Simulation summary

Q: What does PBEsol give for CuAu-ordered AgInSe2 (space group P-4m2) (+3% biaxial strain in the (110) plane)?
A: The lattice constant a is 4.174 Å, the lattice constant c is 6.335 Å, the density is 5.744 g/cm³, the mean distance to the nearest neighbour is 2.619 Å, the shortest distance from Se to its first shell of neighbours is 2.617 Å and the longest distance from Se to its first shell of neighbours is 2.622 Å.
In the lab, unstrained AgInSe2 (chalcopyrite, I-42d) shows a density of 5.81 g/cm³ (X-ray).

Task: estimate the PBE result for GeSi2N4 (space group P21/m) (+0.8% isotropic strain within the (001) plane).
Answer: lattice constant a 7.852 Å, lattice constant b 3.006 Å, lattice constant c 7.800 Å, density 3.849 g/cm³, mean distance to the nearest neighbour 1.760 Å and shortest distance from N to its first shell of neighbours 1.740 Å